Relaxed structures from a DFT study of an O vacancy near the interface of amorphous SiO2 on β-Ga2O3(-201)

They can include metastable forms and reference structures, such as a clean host or a free molecule. Learned potentials proposed many of the starting structures, and made any amorphous part.

A reaction's end (Ga60H2O155Si33), relaxed in r2SCAN:
250
Lattice="10.5862 0 0 0.3246 10.5813 0 0 0 27.0751" pbc="T T T"
Ga 4.123 6.879 0.306
Ga 8.021 0.602 0.39
Ga 10.286 2.901 0.66
Ga 1.779 4.782 0.687
O 3.538 5.191 0.805
O 9.809 1.116 0.852
O 5.85 7.191 0.913
O 8.076 9.402 0.908
O 1.462 3.034 1.091
O 8.979 6.544 1.078
O 2.112 0.332 1.209
Ga 6.401 8.855 1.349
O 10.79 8.885 1.283
O 6.967 1.652 1.424
O 3.062 8.01 1.414
O 4.146 2.395 1.478
O 6.32 4.486 1.466
O 5.157 10.128 1.531
O 9.094 3.868 1.596
O 0.858 5.984 1.705
Ga 4.578 4.108 2.211
Ga 0.175 0.083 2.291
Ga 7.463 3.247 2.327
Ga 6.61 6.115 2.335
Ga 9.058 8.462 2.287
Ga 5.34 1.227 2.354
Ga 2.5 2.106 2.395
Ga 3.55 9.622 2.434
Ga 1.502 7.554 2.45
Ga 9.716 5.467 2.559
O 7.227 8.005 2.994
O 0.815 1.539 3.306
O 1.729 9.329 3.343
O 9.549 10.059 3.276
O 2.996 3.698 3.385
O 5.095 5.691 3.384
O 10.064 7.29 3.433
O 3.509 0.76 3.467
O 5.804 2.883 3.469
O 7.971 5.315 3.465
O 6.389 0.102 3.647
O 8.556 2.28 3.671
O 0.156 4.383 3.748
O 4.565 8.55 3.691
O 2.34 6.545 3.809
Ga 8.056 0.607 4.187
Ga 10.253 2.685 4.215
Ga 1.869 4.824 4.249
Ga 4.069 6.882 4.276
Ga 6.223 9.049 4.281
Ga 1.555 9.428 5.24
Ga 3.427 0.942 5.314
Ga 5.609 3.084 5.278
Ga 7.786 5.229 5.309
Ga 9.949 7.326 5.303
O 5.11 1.41 5.887
O 7.297 3.556 5.881
O 9.476 5.653 5.905
O 1.042 7.777 5.869
O 3.232 9.844 5.857
O 0.062 0.045 6.017
O 6.59 6.423 6.027
O 8.733 8.517 5.999
O 7.902 0.72 6.064
O 2.268 2.149 6.083
O 10.108 2.814 6.085
O 4.448 4.261 6.084
O 1.694 4.918 6.111
O 3.864 7.034 6.118
O 6.029 9.171 6.1
Ga 9.4 10.044 7.049
Ga 6.108 0.365 7.139
Ga 0.711 1.564 7.095
Ga 8.313 2.462 7.087
Ga 2.908 3.671 7.128
Ga 10.521 4.547 7.118
Ga 5.064 5.793 7.112
Ga 2.096 6.669 7.094
Ga 7.209 7.927 7.117
Ga 4.245 8.805 7.13
O 9.51 1.22 8.097
O 3.287 5.415 8.127
O 0.55 6.083 8.139
O 5.458 7.551 8.105
O 2.695 8.202 8.122
O 7.626 9.681 8.095
O 4.868 10.357 8.132
O 6.79 1.879 8.189
O 1.115 3.315 8.166
O 8.965 3.949 8.184
O 1.714 0.49 8.329
O 6.108 4.721 8.329
O 8.257 6.817 8.302
O 10.419 8.955 8.258
O 3.932 2.614 8.387
Ga 9.948 7.28 8.838
Ga 7.786 5.148 8.921
Ga 1.522 9.394 8.867
Ga 3.389 0.946 8.987
Ga 5.608 3.066 8.984
Ga 9.344 1.349 9.939
Ga 0.955 3.428 10.043
Ga 3.127 5.531 9.98
Ga 5.269 7.678 9.966
Ga 7.423 9.832 9.963
O 6.992 8.1 10.419
O 9.148 10.255 10.418
O 4.821 5.974 10.478
O 0.413 1.775 10.59
O 2.633 3.885 10.622
O 9.817 7.31 10.692
O 4.183 8.93 10.685
O 1.316 9.431 10.701
O 5.971 0.381 10.83
O 3.148 1.151 10.799
O 5.61 3.244 10.842
O 7.659 5.2 10.795
O 2.024 6.779 10.758
O 10.356 4.578 10.935
O 8.312 2.296 11.273
Ga 7.978 7.042 11.617
Ga 10.218 9.177 11.613
Ga 0.498 6.183 11.69
Ga 2.693 8.375 11.745
Ga 5.731 4.929 11.812
Ga 1.486 0.702 11.911
Ga 6.417 1.852 12.004
Ga 3.543 2.806 12.021
Ga 8.77 4.138 11.997
Ga 4.663 10.458 11.964
O 8.65 8.651 12.479
O 6.369 6.476 12.637
O 10.378 0.171 12.653
O 2.936 10.005 12.699
O 4.751 1.591 12.805
O 0.688 7.86 12.827
Ga 9.118 1.41 12.935
O 1.927 2.309 12.936
O 4.196 4.425 12.851
O 1.419 5.16 13.015
O 8.957 5.941 12.959
O 3.651 7.288 12.998
O 6.967 3.664 13.201
O 5.698 9.38 13.192
O 7.473 0.752 13.356
O 9.681 3.103 13.36
Ga 3.091 5.695 13.602
Ga 7.478 9.518 13.554
Ga 0.84 3.541 13.738
Ga 5.382 7.641 13.718
Si 8.391 6.566 14.433
O 7.372 7.85 14.539
Si 0.536 7.884 14.459
Si 6.964 3.852 14.858
O 0.822 9.388 14.935
O 9.765 7.209 15.05
O 1.658 6.873 15.05
O 7.759 5.252 15.18
O 0.712 4.197 15.446
O 4.816 7.227 15.397
O 5.462 3.942 15.514
O 9.183 0.367 15.65
O 7.648 2.563 15.592
O 3.115 5.152 15.645
Si 1.475 5.507 15.939
Si 0.423 10.428 16.099
O 1.074 1.136 16.303
O 3.153 2.784 16.418
Si 4.127 4.068 16.4
Si 8.105 1.293 16.48
Si 4.824 8.03 16.753
O 3.85 9.354 16.829
O 6.845 0.418 17.024
O 6.338 8.525 17.136
Si 2.042 2.003 17.303
O 0.894 5.968 17.348
O 0.451 9.514 17.423
O 9.016 1.722 17.747
O 4.409 4.541 17.928
O 4.232 7.126 17.982
Si 6.682 9.808 18.048
O 2.959 1.04 18.197
O 8.232 4.146 18.199
Si 3.735 10.091 18.279
O 1.234 2.941 18.363
O 9.037 6.532 18.639
Si 10.651 6.296 18.7
Si 4.826 5.872 18.791
O 6.432 6.034 18.771
Si 8.71 2.772 18.939
Si 0.922 9.172 18.929
O 5.275 10.121 18.85
Si 7.891 5.464 19.078
O 2.512 9.413 19.125
O 7.871 9.486 19.104
O 0.702 7.628 19.307
O 7.31 2.237 19.63
Si 0.351 3.422 19.672
O 0.298 5.043 19.662
O 10.437 10.033 19.811
H 1.651 1.017 20.203
O 4.271 5.881 20.309
Si 8.917 9.737 20.315
H 0.956 0.93 20.427
O 7.915 4.978 20.633
Si 6.995 1.583 21.088
O 1.024 3.218 21.135
O 8.071 0.397 21.197
O 5.49 0.998 21.267
O 9.058 8.5 21.351
O 3.363 10.208 21.687
O 3.317 2.257 21.859
Si 4.359 5.556 21.911
Si 7.298 4.37 22.017
Si 4.08 0.864 22.07
O 7.38 2.753 22.133
O 5.717 4.694 22.125
Si 2.193 3.345 22.249
O 2.991 4.756 22.282
O 0.889 8.775 22.495
Si 9.836 8.634 22.777
Si 2.166 9.771 22.767
O 4.488 6.836 22.9
O 1.178 0.594 23.198
O 8.242 4.96 23.174
O 9.309 9.986 23.515
O 9.361 7.336 23.621
O 4.404 0.675 23.652
O 1.501 3.071 23.714
O 3.029 9.234 24.017
Si 8.262 6.247 24.15
O 6.734 6.71 24.242
Si 5.221 7.259 24.32
Si 0.95 1.685 24.356
O 5.533 8.865 24.412
Si 4.387 9.966 24.568
O 9.96 1.588 24.728
Si 9.03 0.236 24.9
O 8.684 5.806 25.631
O 4.311 6.842 25.573
O 7.71 0.717 25.667
O 1.71 1.35 25.761
O 9.979 9.711 25.926
O 4.131 10.435 26.1
O 0.227 7.221 26.317
O 1.854 9.317 26.358
Si 2.304 0.125 26.657
O 10.708 4.639 26.719
Si 0.402 8.765 26.708
Si 9.776 6.038 26.778

A reaction's end (Ga60H2O155Si33), relaxed in r2SCAN:
250
Lattice="10.5862 0 0 0.3246 10.5813 0 0 0 27.0751" pbc="T T T"
Ga 4.09 6.863 0.3
Ga 7.986 0.617 0.382
Ga 10.263 2.904 0.645
Ga 1.757 4.782 0.691
O 9.784 1.118 0.832
O 3.511 5.187 0.837
O 5.817 7.196 0.896
O 8.041 9.418 0.904
O 8.954 6.539 1.049
O 1.428 3.044 1.118
O 2.046 0.35 1.233
Ga 6.369 8.859 1.329
O 10.738 8.9 1.266
O 6.94 1.662 1.425
O 3.025 8.028 1.377
O 4.115 2.397 1.484
O 6.296 4.491 1.458
O 5.133 10.135 1.535
O 9.072 3.872 1.58
O 0.83 5.999 1.684
Ga 4.559 4.109 2.217
Ga 0.155 0.096 2.283
Ga 7.444 3.258 2.319
Ga 6.588 6.122 2.322
Ga 9.03 8.482 2.285
Ga 5.317 1.233 2.355
Ga 2.474 2.115 2.416
Ga 1.477 7.562 2.432
Ga 3.525 9.625 2.426
Ga 9.693 5.477 2.538
O 7.202 8.009 2.977
O 0.791 1.542 3.319
O 1.709 9.328 3.332
O 9.529 10.072 3.271
O 2.982 3.699 3.402
O 5.082 5.696 3.381
O 10.042 7.299 3.418
O 3.489 0.761 3.468
O 5.786 2.891 3.466
O 7.955 5.32 3.451
O 6.371 0.11 3.645
O 8.536 2.293 3.664
O 0.137 4.396 3.734
O 4.543 8.55 3.677
O 2.325 6.55 3.787
Ga 8.038 0.62 4.181
Ga 10.233 2.7 4.208
Ga 1.849 4.834 4.243
Ga 4.051 6.883 4.268
Ga 6.201 9.053 4.267
Ga 1.555 9.431 5.231
Ga 3.428 0.946 5.315
Ga 5.607 3.09 5.276
Ga 7.786 5.233 5.297
Ga 9.949 7.329 5.289
O 5.112 1.415 5.882
O 7.297 3.561 5.873
O 9.476 5.657 5.894
O 1.042 7.778 5.857
O 3.232 9.846 5.85
O 0.068 0.051 6.011
O 6.595 6.428 6.02
O 8.738 8.524 5.99
O 7.903 0.727 6.058
O 2.273 2.156 6.081
O 10.108 2.823 6.079
O 4.451 4.268 6.081
O 1.693 4.925 6.104
O 3.864 7.038 6.11
O 6.03 9.173 6.089
Ga 9.407 10.049 7.037
Ga 6.115 0.371 7.132
Ga 0.717 1.571 7.085
Ga 8.317 2.47 7.081
Ga 2.912 3.678 7.123
Ga 10.524 4.554 7.112
Ga 5.07 5.799 7.105
Ga 2.099 6.675 7.088
Ga 7.217 7.932 7.104
Ga 4.251 8.809 7.123
O 9.52 1.227 8.087
O 3.295 5.422 8.122
O 0.555 6.089 8.129
O 5.467 7.555 8.096
O 2.702 8.208 8.112
O 7.636 9.686 8.084
O 4.875 10.362 8.12
O 6.797 1.885 8.182
O 1.124 3.322 8.16
O 8.971 3.955 8.175
O 10.43 8.964 8.248
O 1.723 0.501 8.323
O 6.119 4.73 8.322
O 8.268 6.827 8.293
O 3.943 2.621 8.379
Ga 9.961 7.29 8.829
Ga 7.797 5.158 8.911
Ga 1.533 9.404 8.856
Ga 3.401 0.953 8.977
Ga 5.618 3.075 8.976
Ga 9.374 1.349 9.928
Ga 0.982 3.432 10.037
Ga 3.151 5.535 9.977
Ga 5.295 7.679 9.959
Ga 7.456 9.829 9.954
O 7.019 8.101 10.411
O 9.181 10.256 10.412
O 4.848 5.975 10.473
O 0.439 1.778 10.588
O 2.664 3.884 10.614
O 2.044 6.784 10.744
O 9.85 7.325 10.684
O 4.213 8.935 10.673
O 1.346 9.443 10.692
O 6.007 0.375 10.825
O 3.182 1.152 10.791
O 5.636 3.247 10.837
O 7.688 5.209 10.784
O 10.38 4.583 10.917
O 8.34 2.291 11.262
Ga 8.012 7.048 11.607
Ga 10.253 9.182 11.611
Ga 0.517 6.188 11.685
Ga 2.72 8.378 11.73
Ga 5.764 4.934 11.808
Ga 1.524 0.7 11.9
Ga 6.457 1.846 11.984
Ga 3.584 2.808 12.013
Ga 8.798 4.144 11.983
Ga 4.7 10.456 11.957
O 8.684 8.655 12.471
O 6.413 6.476 12.633
O 10.419 0.168 12.659
O 2.975 10.005 12.691
O 4.798 1.592 12.795
O 0.757 7.876 12.827
Ga 9.16 1.413 12.916
O 1.97 2.302 12.924
O 4.23 4.428 12.854
O 9.031 5.969 12.933
O 1.456 5.153 12.986
O 3.695 7.284 12.959
O 7.042 3.699 13.167
O 5.737 9.376 13.189
O 9.722 3.106 13.337
O 7.525 0.745 13.36
Ga 3.117 5.705 13.588
Ga 7.514 9.513 13.556
Ga 0.881 3.537 13.712
Ga 5.416 7.635 13.703
Si 8.488 6.589 14.419
O 7.431 7.841 14.54
Si 0.641 7.889 14.463
Si 7.079 3.883 14.826
O 1.744 6.819 15.021
O 9.85 7.247 15.038
O 0.938 9.387 14.964
O 7.924 5.247 15.161
O 0.777 4.166 15.427
O 4.796 7.221 15.362
O 7.699 2.543 15.526
O 5.602 4.072 15.482
O 9.348 0.446 15.728
O 3.171 5.078 15.705
Si 1.547 5.462 15.947
Si 0.582 10.455 16.123
O 1.253 1.165 16.287
O 3.546 2.623 16.324
Si 8.118 1.27 16.431
Si 4.288 4.062 16.398
Si 4.803 8.002 16.733
O 6.87 0.296 16.83
O 3.861 9.348 16.84
O 6.333 8.444 17.109
Si 2.334 2 17.201
O 0.909 5.994 17.304
O 0.604 9.546 17.449
O 8.732 1.778 17.837
O 4.561 4.543 17.933
O 4.167 7.095 17.942
Si 6.736 9.754 17.954
O 1.77 3.234 18.11
O 7.779 4.173 18.187
O 2.987 0.995 18.262
Si 3.791 10.048 18.316
O 9.039 6.428 18.586
Si 10.654 6.216 18.666
Si 4.805 5.906 18.817
O 5.36 10.085 18.81
Si 8.035 2.752 18.914
O 6.382 6.253 18.928
Si 1 9.124 18.96
O 7.992 9.483 18.954
Si 7.795 5.521 19.096
O 2.596 9.34 19.189
O 0.679 7.57 19.293
H 10.603 2.221 19.422
O 6.629 2.138 19.49
Si 0.901 3.365 19.495
O 0.258 4.858 19.512
O 10.546 10.032 19.831
H 8.915 2.889 20.051
Si 8.972 9.806 20.213
O 4.17 5.878 20.315
O 7.9 5.047 20.643
O 8.074 0.538 20.944
O 1.578 3.271 20.944
Si 6.799 1.528 21.004
O 9.007 8.607 21.306
O 5.463 0.721 21.398
O 3.254 10.257 21.754
Si 4.364 5.637 21.93
O 7.227 2.747 21.984
Si 7.268 4.372 21.982
O 3.557 2.295 22.133
O 5.721 4.79 22.112
Si 4.071 0.784 22.211
Si 2.382 3.372 22.326
O 3.072 4.821 22.47
O 0.812 8.778 22.543
Si 9.744 8.684 22.755
Si 2.102 9.747 22.843
O 4.506 6.942 22.883
O 8.22 4.898 23.17
O 1.129 0.558 23.307
O 9.219 10.053 23.475
O 1.445 3.071 23.643
O 9.239 7.366 23.554
O 4.4 0.556 23.773
O 3.001 9.155 24.048
Si 8.224 6.212 24.122
O 6.688 6.628 24.264
Si 0.91 1.722 24.379
Si 5.191 7.208 24.364
O 5.504 8.792 24.619
Si 4.333 9.874 24.678
O 9.92 1.615 24.758
Si 8.964 0.269 24.886
O 8.701 5.792 25.59
O 4.243 6.717 25.565
O 7.657 0.767 25.664
O 1.689 1.445 25.791
O 9.861 9.687 25.885
O 4.041 10.408 26.176
O 10.788 7.239 26.298
O 1.733 9.413 26.326
Si 2.221 0.18 26.679
O 10.703 4.641 26.705
Si 0.316 8.79 26.688
Si 9.766 6.04 26.757

A reaction's end (Ga60H2O155Si33), relaxed in r2SCAN:
250
Lattice="10.5862 0 0 0.3246 10.5813 0 0 0 27.0751" pbc="T T T"
Ga 4.101 6.879 0.317
Ga 8.012 0.609 0.392
Ga 10.277 2.906 0.653
Ga 1.77 4.785 0.688
O 9.801 1.121 0.849
O 3.527 5.19 0.824
O 5.835 7.195 0.905
O 8.065 9.407 0.901
O 1.452 3.038 1.09
O 8.972 6.553 1.075
O 2.108 0.338 1.202
Ga 6.39 8.857 1.34
O 10.778 8.895 1.275
O 6.959 1.657 1.427
O 3.046 8.019 1.413
O 4.14 2.398 1.478
O 6.313 4.49 1.466
O 5.15 10.132 1.529
O 9.086 3.873 1.591
O 0.848 5.992 1.699
Ga 4.572 4.111 2.215
Ga 0.165 0.088 2.288
Ga 7.457 3.254 2.326
Ga 6.601 6.121 2.332
Ga 9.049 8.466 2.279
Ga 5.333 1.23 2.354
Ga 2.493 2.109 2.393
Ga 3.541 9.628 2.431
Ga 1.488 7.56 2.452
Ga 9.709 5.472 2.555
O 7.218 8.008 2.986
O 0.809 1.542 3.304
O 1.72 9.335 3.341
O 9.539 10.063 3.27
O 2.99 3.697 3.389
O 5.09 5.696 3.385
O 10.06 7.297 3.429
O 3.503 0.763 3.465
O 5.798 2.888 3.469
O 7.967 5.32 3.462
O 6.382 0.107 3.647
O 8.551 2.285 3.669
O 0.151 4.387 3.744
O 4.557 8.553 3.687
O 2.334 6.547 3.806
Ga 8.05 0.612 4.185
Ga 10.248 2.689 4.213
Ga 1.863 4.826 4.248
Ga 4.062 6.886 4.275
Ga 6.215 9.052 4.276
Ga 1.554 9.432 5.239
Ga 3.426 0.946 5.313
Ga 5.608 3.087 5.279
Ga 7.786 5.232 5.307
Ga 9.949 7.329 5.3
O 5.109 1.413 5.886
O 7.297 3.559 5.879
O 9.477 5.656 5.902
O 1.042 7.78 5.867
O 3.231 9.848 5.856
O 0.062 0.049 6.017
O 6.591 6.426 6.026
O 8.734 8.521 5.998
O 7.901 0.723 6.062
O 2.268 2.152 6.084
O 10.108 2.818 6.084
O 4.448 4.264 6.084
O 1.693 4.921 6.11
O 3.863 7.037 6.117
O 6.029 9.173 6.097
Ga 9.4 10.047 7.048
Ga 6.108 0.368 7.138
Ga 0.712 1.567 7.095
Ga 8.314 2.465 7.086
Ga 2.908 3.674 7.128
Ga 10.521 4.55 7.117
Ga 5.065 5.796 7.111
Ga 2.096 6.673 7.093
Ga 7.211 7.93 7.115
Ga 4.246 8.808 7.129
O 9.511 1.224 8.096
O 3.289 5.418 8.127
O 0.551 6.086 8.138
O 5.46 7.553 8.103
O 2.696 8.205 8.121
O 7.628 9.684 8.093
O 4.869 10.36 8.13
O 6.791 1.882 8.187
O 1.117 3.318 8.167
O 8.966 3.953 8.182
O 1.715 0.493 8.33
O 6.11 4.725 8.328
O 8.259 6.821 8.301
O 10.421 8.958 8.257
O 3.933 2.617 8.386
Ga 9.951 7.284 8.838
Ga 7.788 5.152 8.92
Ga 1.524 9.397 8.868
Ga 3.391 0.949 8.986
Ga 5.61 3.069 8.982
Ga 9.352 1.349 9.939
Ga 0.962 3.428 10.044
Ga 3.134 5.532 9.98
Ga 5.277 7.68 9.965
Ga 7.431 9.832 9.962
O 6.999 8.101 10.418
O 9.157 10.256 10.418
O 4.828 5.976 10.477
O 0.421 1.775 10.592
O 2.64 3.885 10.622
O 9.825 7.311 10.692
O 4.191 8.929 10.687
O 1.323 9.43 10.703
O 5.981 0.382 10.83
O 3.156 1.152 10.799
O 5.617 3.245 10.841
O 7.666 5.201 10.794
O 2.032 6.779 10.761
O 10.363 4.579 10.935
O 8.322 2.296 11.274
Ga 7.987 7.043 11.616
Ga 10.228 9.177 11.615
Ga 0.505 6.183 11.692
Ga 2.701 8.375 11.747
Ga 5.74 4.931 11.81
Ga 1.495 0.703 11.914
Ga 6.427 1.852 12.001
Ga 3.553 2.807 12.021
Ga 8.778 4.139 11.997
Ga 4.672 10.459 11.963
O 8.659 8.652 12.477
O 6.378 6.477 12.637
O 10.389 0.169 12.658
O 2.946 10.006 12.7
O 4.763 1.592 12.804
O 0.699 7.856 12.832
Ga 9.13 1.411 12.936
O 1.937 2.31 12.938
O 4.207 4.426 12.851
O 1.428 5.159 13.017
O 8.968 5.944 12.957
O 3.659 7.288 13.002
O 6.982 3.667 13.195
O 5.71 9.382 13.188
O 7.486 0.753 13.358
O 9.693 3.105 13.36
Ga 3.1 5.692 13.604
Ga 7.489 9.519 13.554
Ga 0.851 3.542 13.744
Ga 5.391 7.644 13.715
Si 8.404 6.567 14.432
Si 0.55 7.872 14.465
O 7.387 7.852 14.538
Si 6.984 3.852 14.853
O 0.841 9.372 14.948
O 1.67 6.862 15.061
O 9.778 7.202 15.055
O 7.773 5.254 15.178
O 4.837 7.246 15.4
O 5.484 3.935 15.509
O 0.732 4.194 15.456
O 7.68 2.565 15.579
O 3.138 5.149 15.648
O 9.216 0.366 15.656
Si 1.499 5.5 15.955
Si 0.451 10.415 16.11
O 1.12 1.111 16.294
O 3.184 2.779 16.423
Si 4.154 4.066 16.4
Si 8.126 1.293 16.469
Si 4.859 8.047 16.757
O 3.897 9.379 16.839
O 6.857 0.422 16.994
O 6.378 8.524 17.149
Si 2.071 1.987 17.298
O 0.937 5.955 17.376
O 0.478 9.514 17.445
O 9.015 1.718 17.751
O 4.447 4.55 17.924
O 4.261 7.138 17.977
Si 6.73 9.82 18.043
O 2.986 1.051 18.223
O 8.236 4.151 18.19
O 1.22 2.912 18.327
Si 3.782 10.108 18.295
Si 10.705 6.279 18.74
O 9.09 6.511 18.678
Si 4.855 5.885 18.784
O 6.462 6.053 18.781
Si 8.703 2.776 18.934
Si 0.973 9.18 18.949
O 5.328 10.134 18.856
Si 7.915 5.463 19.084
O 2.561 9.422 19.136
O 7.958 9.533 19.07
O 0.739 7.633 19.329
O 7.295 2.256 19.625
Si 0.358 3.382 19.647
O 0.365 5.01 19.691
O 10.536 10.082 19.85
O 4.284 5.901 20.294
Si 8.989 9.784 20.299
O 7.932 4.962 20.635
Si 7.001 1.583 21.081
O 1.071 3.024 21.059
O 8.126 0.441 21.17
O 5.515 0.948 21.267
O 9.077 8.537 21.331
O 3.322 10.215 21.677
O 3.378 2.241 21.883
Si 4.342 5.537 21.886
Si 7.29 4.367 22.014
Si 4.096 0.826 22.064
O 7.366 2.751 22.137
O 5.71 4.693 22.102
Si 2.201 3.289 22.203
O 2.971 4.717 22.196
H 10.694 5.476 22.453
O 0.859 8.764 22.536
H 0.754 5.806 22.61
Si 9.797 8.663 22.788
Si 2.143 9.763 22.773
O 4.436 6.794 22.911
O 1.16 0.582 23.212
O 8.226 4.974 23.17
O 9.287 10.032 23.506
O 4.431 0.616 23.639
O 9.237 7.403 23.638
O 1.497 3.06 23.671
O 3.022 9.213 24.006
Si 8.208 6.249 24.165
O 6.659 6.622 24.29
Si 5.161 7.21 24.336
Si 0.948 1.692 24.352
O 5.512 8.808 24.433
Si 4.382 9.93 24.568
O 9.962 1.61 24.743
Si 9.02 0.263 24.901
O 8.678 5.805 25.63
O 4.232 6.817 25.582
O 7.702 0.745 25.671
O 1.723 1.368 25.753
O 9.961 9.72 25.915
O 4.123 10.422 26.092
O 10.799 7.233 26.307
O 1.835 9.336 26.347
Si 2.3 0.134 26.649
O 10.703 4.648 26.715
Si 0.386 8.779 26.699
Si 9.77 6.046 26.774
